Simulation summary

r²SCAN run on P_Al at the Al3Sc(111)//Ru(0001) CSL interface, most stable site, one solute atom per 0.87 nm², matched at 3:13 surface cells, rotated by 16.1°, Ru strained by 2.7% and 2.7% (remark: an idealized interface, with no sites tried inside the Ru) finished: shortest P-Ru distance from the solute = 2.28 Å, shortest P-Al distance from the solute = 2.50 Å, shortest P-Sc distance from the solute = 2.73 Å, Bader charge of the P solute = -1.19 e, Voronoi volume of the P solute = 15.3 Å³
r²SCAN run on P substituting for Al at the Σ5 (310)[001] symmetric tilt grain boundary in RuAl with the CsCl structure, most stable site, one solute atom per 0.84 nm² finished: shortest P-Ru distance from the solute = 2.29 Å, shortest P-Al distance from the solute = 2.80 Å, Bader charge of the P solute = -0.31 e, Voronoi volume of the P solute = 12.0 Å³
r²SCAN run on hcp-Ru STGB (20-21)[1-210] with P solute, most stable site, one solute atom per 0.72 nm² finished: shortest P-Ru distance from the solute = 2.31 Å, Bader charge of the P solute = -0.32 e, Voronoi volume of the P solute = 12.7 Å³